First-principles data

[PBE0-D3(BJ)/SMD//B3LYP-D4] aqueous cleavage of the Si-O bond of SiF3-OB(OH)3⁻ (a cluster model of borosilicate glass) by HF with H3O⁺, 3 further explicit waters, etchant at 1 mol/L, its parts already together, associative path (remark: this method missed its lab check): Gibbs free energy of the reactant complex relative to the separated reactants at 25 °C = -23.2 kJ mol⁻¹, activation free energy ΔG‡ from the isolated reactants to TS1 at 25 °C (H transfer with formation of the Si-F bond) = 1.4 kJ mol⁻¹, ΔG for forming the first intermediate, an adduct, from the separate reactants at 25 °C = -37.0 kJ mol⁻¹, free energy of intermediate 2 (an adduct) with respect to the isolated reactants at 25 °C = -24.0 kJ mol⁻¹, TS3 free energy referenced to the free reactants (Si-O bond making, 25 °C) = -4.5 kJ mol⁻¹, G(INT3, adduct) − G(separated reactants) at 25 °C = -34.0 kJ mol⁻¹
[LC-ωPBE-D3(BJ)/SMD//B3LYP-D4] aqueous Si–C bond cleavage in the low-k SiCOH model cluster Si(OSiH3)3–CH3 by H2O with the assistance of ethylenediamine, 3 further explicit waters, etchant at 1 mol/L, associative path (remark: this method missed its lab check): Gibbs free energy of the reactant complex relative to the separated reactants at 25 °C = 28.2 kJ mol⁻¹, activation free energy ΔG‡ from the isolated reactants to TS1 at 25 °C (H transfer with formation of the Si-O bond) = 73.3 kJ mol⁻¹, G(adduct intermediate) − G(separated reactants) at 25 °C = 49.0 kJ mol⁻¹, G(TS2) − ΣG(isolated reactants) for Si–C bond breaking with H transfer at 25 °C = 160.5 kJ mol⁻¹, relative Gibbs energy of the post-reaction complex (25 °C, separated reactants as zero) = -74.3 kJ mol⁻¹
[LC-ωPBE-D3(BJ)/SMD//B3LYP-D4] HF-mediated In–N bond scission in the InN model cluster In(OH)2(H2O)-NHIn(OH)2(H2O) in water, 3 further explicit waters, etchant at 1 mol/L, a path on which the metal first binds the new group (remark: this method missed its lab check; includes the metal's uptake of water; the metal may hold too few waters; forms with a further bridge, which can be much lower, were left out): Gibbs free energy of the reactant complex relative to the separated reactants at 25 °C = -51.0 kJ mol⁻¹, Gibbs free energy of the first transition state (In-F bond formation) relative to the separated reactants at 25 °C = -33.0 kJ mol⁻¹, relative free energy of the pre-cleavage intermediate carrying a new non-aqua ligand on the metal (25 °C, sum of isolated reactants set to zero) = -60.4 kJ mol⁻¹, free energy of the second transition state (In–N bond breaking and hydrogen transfer) with respect to the isolated reactants at 25 °C = 19.2 kJ mol⁻¹, relative Gibbs energy of the post-reaction complex (25 °C, separated reactants as zero) = -58.1 kJ mol⁻¹
[DLPNO-CCSD(T)/CBS//B3LYP-D4 plus ωB97M-V/SMD solvation] the aqueous cleavage of the Si-F bond of Si(OH)3-F by water (helped by NH4⁺), 3 further explicit waters, etchant at 1 mol/L, associative path (remark: this method missed its lab check): Gibbs free energy of the reactant complex relative to the separated reactants at 25 °C = 16.3 kJ mol⁻¹, Gibbs free energy of the first transition state (Si-O bond formation) relative to the separated reactants at 25 °C = 45.6 kJ mol⁻¹, ΔG for forming the first intermediate, an adduct, from the separate reactants at 25 °C = 43.8 kJ mol⁻¹, free energy of intermediate 2 (an adduct) with respect to the isolated reactants at 25 °C = 58.9 kJ mol⁻¹, Gibbs free energy of the third transition state (Si–F cleavage with 2 H transfers) relative to the separated reactants at 25 °C = 89.8 kJ mol⁻¹, relative Gibbs energy of the post-reaction complex (25 °C, separated reactants as zero) = 48.1 kJ mol⁻¹
[DLPNO-CCSD(T)/CBS//B3LYP-D4 plus ωB97M-V/SMD solvation] the aqueous cleavage of the Si-C bond of SiF3-CH3 (a cluster model of a low-k organosilicate) by HF2⁻, 3 further explicit waters, etchant at 1 mol/L, associative path (remark: this method missed its lab check): Gibbs free energy of the reactant complex relative to the separated reactants at 25 °C = 29.8 kJ mol⁻¹, Gibbs free energy of the first transition state (Si-F bond formation) relative to the separated reactants at 25 °C = 31.9 kJ mol⁻¹, ΔG for forming the first intermediate, an adduct, from the separate reactants at 25 °C = 11.4 kJ mol⁻¹, Gibbs free energy ΔG at 25 °C of the second transition state, in which the Si–F bond forms and hydrogen is transferred, referenced to infinitely separated reactants = 41.5 kJ mol⁻¹, free energy of intermediate 2 (an adduct) with respect to the isolated reactants at 25 °C = 40.7 kJ mol⁻¹, Gibbs energy of the third transition state relative to the separated reactants (Si-C breaks and 2 H transfers, 25 °C) = 120.2 kJ/mol
[ωB97M-V/SMD//B3LYP-D4] water-induced Si–Ge bond scission in aqueous SiF3-GeH3 (a molecular model of SiGe), 3 further explicit waters, in pure water, associative path (remark: this method missed its lab check): Gibbs free energy of the reactant complex relative to the separated reactants at 25 °C = 21.3 kJ mol⁻¹, activation free energy ΔG‡ from the isolated reactants to TS1 at 25 °C (H transfer with formation of the Si-O bond) = 52.7 kJ mol⁻¹, G(adduct intermediate) − G(separated reactants) at 25 °C = 16.1 kJ mol⁻¹, G_rel of the second TS (Si–Ge bond rupture with 2 H transfers, 25 °C, isolated reactants = 0) = 76.2 kJ mol⁻¹, relative Gibbs energy of the post-reaction complex (25 °C, separated reactants as zero) = -73.5 kJ mol⁻¹
[PBE0-D3(BJ)/SMD//B3LYP-D4] the aqueous oxidation of the Si-Si bond of Si(SiH3)F2-SiH3 (a cluster model of silicon) by H2O2, 3 further explicit waters, etchant at 1 mol/L, multistep oxidation (remark: this method missed its lab check): Gibbs free energy of the reactant complex relative to the separated reactants at 25 °C = 26.9 kJ mol⁻¹, activation free energy ΔG‡ from the isolated reactants to TS1 at 25 °C (H transfer with formation of the Si-O bond) = 37.4 kJ mol⁻¹, G(adduct intermediate) − G(separated reactants) at 25 °C = 37.5 kJ mol⁻¹, G_rel of TS2 (Si–O formation + Si–Si scission + O–O scission + H transfer, 25 °C, zero at isolated reactants) = 53.1 kJ mol⁻¹, relative Gibbs energy of the post-reaction complex (25 °C, separated reactants as zero) = -499.1 kJ mol⁻¹
[r2SCAN-D4/SMD//B3LYP-D4] aqueous oxidation of the Si-Si bond of SiH(OSiH3)2-SiH3 (a cluster model of silicon's native oxide) by peracetic acid, 3 further explicit waters, etchant at 1 mol/L, multistep oxidation (remark: this method missed its lab check): Gibbs free energy of the reactant complex relative to the separated reactants at 25 °C = 27.9 kJ mol⁻¹, free energy of activation from the separated reactants to the first transition state at 25 °C (Si–O bond formation with 2 hydrogen transfers) = 52.7 kJ mol⁻¹, G(adduct intermediate) − G(separated reactants) at 25 °C = 52.0 kJ mol⁻¹, Gibbs free energy change from the free reactants to the second transition state (Si–O bond forms as the Si–Si and O–O bonds break, with 2 hydrogen transfers) at 25 °C = 41.3 kJ mol⁻¹, relative Gibbs energy of the post-reaction complex (25 °C, separated reactants as zero) = -516.5 kJ mol⁻¹
[PBE0-D3(BJ)/SMD//B3LYP-D4] wet-chemical oxidation by aqueous HO2⁻ of the Ge-H bond in GeH(GeH3)2-H (cluster model for germanium), 6 further explicit waters, etchant at 1 mol/L, one-step oxidation (remark: this method missed its lab check): Gibbs free energy of the reactant complex relative to the separated reactants at 25 °C = 20.8 kJ mol⁻¹, Gibbs energy at 25 °C of the activated complex (forming Ge···O and H···O, breaking Ge···H and O···O) minus that of the isolated reactants = 108.4 kJ mol⁻¹, relative Gibbs energy of the post-reaction complex (25 °C, separated reactants as zero) = -333.3 kJ mol⁻¹
[r2SCAN-D4/SMD//B3LYP-D4] HF-promoted aqueous-phase hydrolysis of the Si-O linkage in the Si(OH)F2-OSiH3 cluster representing SiO2, 3 further explicit waters, etchant at 1 mol/L, associative path (remark: this method missed its lab check): Gibbs free energy of the reactant complex relative to the separated reactants at 25 °C = 11.9 kJ mol⁻¹, Gibbs free energy of the first transition state (Si-O bond formation) relative to the separated reactants at 25 °C = 37.8 kJ mol⁻¹, ΔG for forming the first intermediate, an adduct, from the separate reactants at 25 °C = 23.1 kJ mol⁻¹, TS2 free energy vs. free reactants (3 H transfers, 25 °C) = 33.4 kJ mol⁻¹, free energy of intermediate 2 (an adduct) with respect to the isolated reactants at 25 °C = 27.3 kJ mol⁻¹, TS3 free energy referenced to the free reactants (H transfer, 25 °C) = 42.0 kJ mol⁻¹
[r2SCAN-D4/SMD//B3LYP-D4] Si(NHSiH3)2F-NHSiH3 + H3O⁺ acid hydrolysis reaction in water (Si–N cleavage, silicon nitride cluster model), 3 further explicit waters, etchant at 1 mol/L, associative path (remark: this method missed its lab check): Gibbs free energy of the reactant complex relative to the separated reactants at 25 °C = 31.0 kJ mol⁻¹, Gibbs free energy of the first transition state (Si-O bond formation) relative to the separated reactants at 25 °C = 48.4 kJ mol⁻¹, ΔG for forming the first intermediate, an adduct, from the separate reactants at 25 °C = 24.4 kJ mol⁻¹, Gibbs free energy of the second transition state (H transfer) relative to the separated reactants at 25 °C = 31.6 kJ mol⁻¹, free energy of intermediate 2 (an adduct) with respect to the isolated reactants at 25 °C = 20.0 kJ mol⁻¹, TS3 free energy referenced to the free reactants (H transfer, 25 °C) = 26.5 kJ mol⁻¹
[r2SCAN-D4/SMD//B3LYP-D4] the aqueous cleavage of the Zn-O bond of Zn(OH)(H2O)2-OIn(OH)2(H2O) (a cluster model of an oxide of In, Ga, Zn or Sn, such as IGZO or ITO) by F⁻, 3 further explicit waters, etchant at 1 mol/L, a path on which the metal first binds the new group (remark: this method missed its lab check; includes the metal's uptake of water; the metal may hold too few waters; forms with a further bridge, which can be much lower, were left out): Gibbs free energy of the reactant complex relative to the separated reactants at 25 °C = -7.9 kJ mol⁻¹, Gibbs free energy of the first transition state (Zn-F bond formation) relative to the separated reactants at 25 °C = 7.2 kJ mol⁻¹, relative free energy of the pre-cleavage intermediate carrying a new non-aqua ligand on the metal (25 °C, sum of isolated reactants set to zero) = -20.8 kJ mol⁻¹, Gibbs free energy of TS2 (Zn–O bond cleavage) relative to the separated reactants at 25 °C = 18.0 kJ mol⁻¹, relative Gibbs energy of the post-reaction complex (25 °C, separated reactants as zero) = 8.6 kJ mol⁻¹
[r2SCAN-D4/SMD//B3LYP-D4] the aqueous cleavage of the Ge-Si bond of GeH2(SiH3)-SiH3 (a cluster model of SiGe) by HCl, 3 further explicit waters, etchant at 1 mol/L, its parts already together, direct path with no adduct (remark: this method missed its lab check): Gibbs free energy of the reactant complex relative to the separated reactants at 25 °C = 31.2 kJ mol⁻¹, activation free energy with respect to the isolated reactants at 25 °C (Ge–Si scission with Ge–Cl formation and H transfer) = 154.5 kJ mol⁻¹, relative Gibbs energy of the post-reaction complex (25 °C, separated reactants as zero) = 19.7 kJ mol⁻¹
[r2SCAN-D4/SMD//B3LYP-D4] aqueous cleavage of the B-N bond of B(OH)2-NHBH2 (a cluster model of boron nitride) by H3PO4, 3 further explicit waters, etchant at 1 mol/L, associative path (remark: this method missed its lab check): Gibbs free energy of the reactant complex relative to the separated reactants at 25 °C = 17.0 kJ mol⁻¹, Gibbs free energy of the first transition state (B-O bond formation) relative to the separated reactants at 25 °C = 50.7 kJ mol⁻¹, ΔG for forming the first intermediate, an adduct, from the separate reactants at 25 °C = 39.4 kJ mol⁻¹, Gibbs free energy of the second transition state (H transfer) relative to the separated reactants at 25 °C = 40.6 kJ mol⁻¹, free energy of intermediate 2 (an adduct) with respect to the isolated reactants at 25 °C = 44.5 kJ mol⁻¹, Gibbs energy ΔG of transition state 3 (involving 4 hydrogen transfers) at 25 °C referenced to the reactants at infinite separation = 74.2 kJ mol⁻¹
[PBE0-D3(BJ)/SMD//B3LYP-D4] aqueous cleavage of the Ge-O bond of GeH2(GeH3)-OH (a cluster model of germanium) by HF2⁻, 3 further explicit waters, etchant at 1 mol/L, associative path (remark: this method missed its lab check): Gibbs free energy of the reactant complex relative to the separated reactants at 25 °C = 18.0 kJ mol⁻¹, G(adduct intermediate) − G(separated reactants) at 25 °C = 31.5 kJ mol⁻¹, relative Gibbs energy of the post-reaction complex (25 °C, separated reactants as zero) = 17.0 kJ mol⁻¹
[LC-ωPBE-D3(BJ)/SMD//B3LYP-D4] aqueous-phase rupture of the Si–O linkage by the HF/H3O⁺ pair in titanium silicate modeled as the cluster Si(OH)3-OTi(OH)3, 3 further explicit waters, etchant at 1 mol/L, its parts already together, associative path (remark: this method missed its lab check; includes the metal's uptake of water; the metal may hold too few waters; forms with a further bridge, which can be much lower, were left out): Gibbs free energy of the reactant complex relative to the separated reactants at 25 °C = 9.7 kJ mol⁻¹, Gibbs free energy of the first transition state (Si-F bond formation) relative to the separated reactants at 25 °C = 46.4 kJ mol⁻¹, ΔG for forming the first intermediate, an adduct, from the separate reactants at 25 °C = 16.6 kJ mol⁻¹, Gibbs free energy of the second transition state (H transfer) relative to the separated reactants at 25 °C = 19.3 kJ mol⁻¹, free energy of intermediate 2 (an adduct) with respect to the isolated reactants at 25 °C = 11.8 kJ mol⁻¹, TS3 free energy referenced to the free reactants (H transfer, 25 °C) = 37.9 kJ mol⁻¹